Calculated properties

r2SCAN ΔSCF on r2SCAN+rVV10 geometries predicts that a C atom (in C3H9Si; bonded to 3 H and Si; one of 3 alike) of the adsorbed product of the step O-H* + SiMe3Cl → O-SiMe3* + HCl on (101) surface of α-cristobalite SiO<sub>2</sub> with a single-silanol density of 4.9 nm⁻² (coverage 0.61 × 10¹⁴ cm⁻²) (remark: not checked against measurements; the product may have lower forms) has a C 1s binding energy shift relative to C bonded to 3 H and one Si in gas-phase SiMe3Cl of -0.56 eV, an initial-state part of the C 1s shift (relative to C bonded to 3 H and Si in gaseous SiMe3Cl) of 0.04 eV and a final-state (screening) part of the C 1s shift (relative to C bonded to 3 H and Si in gaseous SiMe3Cl) of -0.60 eV.

r2SCAN ΔSCF on r2SCAN+rVV10 geometries predicts that a C atom (in C2H6AlO; bonded to 3 H and C) of the adsorbed product of the step O-AlEt2* + H2O → O-AlEt(OH)* + C2H6 (earlier: AlEt3 monomer binds at O-H and loses Et as C2H6) on hydroxyl-terminated α-Al<sub>2</sub>O<sub>3</sub>(0001) at a bridging OH coverage of 15.3 nm⁻² (coverage 0.73 × 10¹⁴ cm⁻²) (remark: not checked against measurements; the product may have lower forms) has a ΔE<sub>B</sub>(C 1s) relative to C bound to 3 H and C in the free Al(C2H5)3 molecule of -1.42 eV, an initial-state part of the C 1s shift (relative to C bonded to 3 H and C in gaseous AlEt3) of -0.64 eV and a final-state (screening) part of the C 1s shift (relative to C bonded to 3 H and C in gaseous AlEt3) of -0.78 eV.